Simulation summary

Compound & Symmetry & Case & Theory & Remark & Result \\
\hline
Hf2CrSi2 & C2/m & spins ferromagnetic & r2SCAN+rVV10 & doubtful: it includes the strain energy of another functional's geometry & heat of formation -0.65 eV atom⁻¹ \\
B6Sb & R-3m & - & DFT-PBEsol & - & heat of formation 0.03 eV atom⁻¹ \\
ordered In0.8Ga0.2Sb & R-3m & - & MACE-MPA-0 (machine-learned potential) & - & elastic stiffness c44 32.13 GPa; Hill-averaged Poisson ratio 0.328; speed of sound (longitudinal, polycrystalline) 3.213 km/s; aggregate shear-wave velocity V_S 1.626 km/s; elastic Debye temperature θ_D 179.4 K \\
Al2C3V5 & R-3m & +1.5% shear strain between [1-100] and [11-20] & DFT-PBEsol & - & N(E) within ~0.2 eV of E_F 0.505 states/eV per atom; strain energy 1.170 meV atom⁻¹; shear stress σ_s 2.295 GPa \\
B2PAs & I-42d & - & DFT-PBEsol & - & volume per atom 12.5 Å3/atom \\
Sr3WO6 (tristrontium tungstate) & Fm-3m & at 3 GPa & DFT (r2SCAN) & - & a-axis length 8.453 Å; mass density 5.968 g/cc; nearest-neighbor distance averaged over all atoms 2.168 Å; mean first-shell distance at the Sr site 2.860 Å \\
Fe4MnPt3 & Pm & +2% biaxial strain in the (001) plane, other dimensions held & DFT-PBEsol & - & magnetic moment 0.00 μB per atom \\
CdN2Zr & I41/amd & - & hybrid DFT (HSE06) & - & a-axis length 4.543 Å; c lattice constant 9.989 Å; mass density 7.464 g/cc; nearest-neighbor distance averaged over all atoms 2.225 Å; distance from nitrogen to the closest atom in its first coordination shell 2.204 Å; longest center-to-vertex distance in the N coordination polyhedron 2.290 Å \\
FePb4 & P4/mcc & - & MS1 & doubtful & volume per atom 26.5 Å3/atom \\
B2GeNb4Se & P-6m2 & - & DFT-PBEsol & - & N(E) within ~0.2 eV of E_F 0.349 states/eV per atom \\
MgPt2Ta & Fm-3m & - & vdW-DF3-opt2 & without LO-TO splitting & top zone-centre optical mode 279 cm^-1 \\
Ag2Al5Cu2Ir & Cm & - & hybrid DFT (HSE06) & - & N(E) within ~0.2 eV of E_F 0.219 states/eV per atom \\
CoPt2Cu3 & Pmmm & +1.5% biaxial strain in the (001) plane & DFT (r2SCAN) & - & N(E) within ~0.2 eV of E_F 0.491 states/eV per atom; spin polarisation near the Fermi level -34.07 %; largest local magnetic moment (spin contribution) 2.207 μB; μ_orb of the most magnetic element 0.056 μB; strain energy 5.534 meV atom⁻¹; direction-averaged in-plane stress σ_ip (positive for tension) 4.564 GPa \\
Ag3Mn3S8V & R-3m & +1.5% biaxial strain in the (0001) plane & DFT-PBEsol & - & a-axis length 6.863 Å; c lattice constant 18.92 Å; mass density 5.136 g/cc; nearest-neighbor distance averaged over all atoms 2.447 Å; distance from vanadium to the closest atom in its first coordination shell 2.388 Å; longest center-to-vertex distance in the V coordination polyhedron 2.388 Å \\
Ag2Ga2Y & I4/mmm & - & WC & - & N(E) within ~0.2 eV of E_F 0.535 states/eV per atom \\
Nb3Ta4 & P6/mmm & - & TPSS & - & N(E) within ~0.2 eV of E_F 0.982 states/eV per atom \\
Ca2GeZn & Fm-3m & - & AM05 & without LO-TO splitting & top zone-centre optical mode 195 cm^-1 \\
PdSi3Zr3 & C2/m & - & DFT (r2SCAN) & - & volume per atom 17.3 Å3/atom \\
As2Ba3Cr2O5Sc2 & I4/mmm & -2% biaxial strain in the (100) plane & DFT (r2SCAN) & - & volume per atom 17.6 Å3/atom \\
BrCe2ClSe2 & P-4m2 & +2% uniaxial strain along [001], other dimensions held & OFR2 & - & magnetic moment 0.33 μB per atom \\
VNbFe4 & F-43m & - & DFT (r2SCAN) & - & calculated bandgap 0.00 eV \\
K2O6TiZr & Cm & -0.8% uniaxial strain along [100] & DFT (r2SCAN) & doubtful & harmonic average of the effective mass of holes over crystal directions 4.703 m₀ \\
Cr2FeO6Sn & R3 & - & PBEsol+DMFT & - & highest long-lived on-site d-electron moment in the paramagnetic (PM) phase 3.835 μB; largest unscreened (instantaneous) d-shell local moment 3.858 μB \\
Zr2IrCo & R-3m & +1.5% shear strain between [110] and [001] & DFT-PBEsol & - & calculated bandgap 0.00 eV \\
η-AuSn4 & Ccce & - & WC & - & N(E) within ~0.2 eV of E_F 0.450 states/eV per atom \\
CrSb2Zr6 & P-62m & -1.5% uniaxial strain along [1-100], other dimensions held & hybrid DFT (HSE06) & - & N(E) within ~0.2 eV of E_F 0.472 states/eV per atom; strain energy 2.924 meV atom⁻¹; stress along the uniaxial loading direction (positive for tension) -2.963 GPa \\
BrClK6O2 & Cmmm & - & MACE-MPA-0 (machine-learned potential) & - & frequency of the lowest Γ-point optical mode (negative values denote imaginary frequencies) 13.97 cm^-1 \\
TiRuP2O8 & Amm2 & - & DFT (r2SCAN) & - & volume per atom 15.2 Å3/atom \\
PtAg3 & Pm-3m & +3.6% shear strain between [001] and [110] & AM05 & - & N(E) within ~0.2 eV of E_F 0.275 states/eV per atom; mean Fermi speed 8.794 10⁵ m/s; strain energy 4.121 meV atom⁻¹; shear stress σ_s 2.485 GPa \\
AlGaHgSe3Te & P1 & - & SevenNet-l3i5 (machine-learned potential) & without LO-TO splitting & top zone-centre optical mode 345 cm^-1 \\
MnO8V3Zn2 & R-3m & -1.5% biaxial strain in the (0001) plane & DFT-PBEsol & - & a-axis length 5.735 Å; c lattice constant 15.06 Å; mass density 5.418 g/cc; nearest-neighbor distance averaged over all atoms 1.959 Å; distance from vanadium to the closest atom in its first coordination shell 1.990 Å; longest center-to-vertex distance in the V coordination polyhedron 1.998 Å \\
Au3Ir & Pm-3m & - & PET-OMat-S (machine-learned potential) & - & shear modulus (VRH average) 30.38 GPa; Young's modulus E in the Hill approximation 86.24 GPa; elastic stiffness c11 195.1 GPa; elastic stiffness c12 169.0 GPa; elastic stiffness c44 52.93 GPa; Hill-averaged Poisson ratio 0.419 \\